Computed values

CHNH(ads) → CH(ads) + NH(ads) on Rh(111) | harmonic transition-state theory on RPBE//rev-vdW-DF2 | log10(k$_{1}$/s⁻¹), forward step, T = 200 °C 1.9 | log10(k$_{1}$/s⁻¹), forward step, T = 300 °C 3.9 | log10(k$_{1}$/s⁻¹), forward step, T = 400 °C 5.2 | log10 of the site-normalized backward rate constant in s⁻¹ at unit coverages, 300 °C -1.5
an adatom of Li on free-standing monolayer InSe | DFT-HSE06 (remark: depends on the cell's size; not checked against measurements) | E$_{f}$(q = 0), μ_Li = μ(bcc Li) -0.14 eV
CH$_{3}$CHCHC_ads → CH$_{2}$CHCHC_ads + H_ads step on the Ru/Si-terminated surface of CsCl-type RuSi(110) | r2SCAN+rVV10//rev-vdW-DF2 (remark: not checked against measurements) | ΔE$_{rxn}$ (species adsorbed separately) 0.56 eV
gaseous InMe2(NMe3), name: dimethyl(trimethylamine)indium | ωB97M-V//ωB97X-D3(BJ) | root-mean-square radius of the excess electron's orbital at the optimized anion geometry 2.3 Å
the gas-phase dissociative electron attachment e⁻ + CHClBrI → CHBrI⁻ + Cl | PBE0-D3(BJ)//ωB97X-D3(BJ) (remark: not checked against measurements) | thermodynamic threshold energy at 0 K 1.42 eV
diamond cubic Si, substitutional erbium (Er$_{\mathrm{Si}}$), charge state -1, Er relaxed off-center | HSE06 (partly with r2SCAN force constants) + T-matrix (remark: not checked against measurements; from a small supercell, whose images affect the defect strongly; rough, as an atom is too loosely held to be harmonic) | phonon-scattering resonance frequency f$_{res}$ 1.0 THz
gas-phase reaction GeH3(NiPr2) → GeH3(NHiPr) + propene | CCSD(T)//PBE0-D3(BJ) (remark: not checked against measurements) | ΔH‡ (298 K), one step 265.0 kJ mol⁻¹
wurtzite AlN [P63mc], Sb on Al's site, neutral, 1e20 defects/cm³ | r2SCAN + T-matrix and Boltzmann transport (remark: this method missed its lab check) | κ$_{lat}$ perpendicular to c at 300 K 102 W/m·K | κ$_{ph}$(300 K) along c 104 W/m·K